First-principles data

According to DFT (PBEsol), SrSc2NbO6 in R32, #155 has a density of states at the Fermi energy of 0.576 states/eV per atom.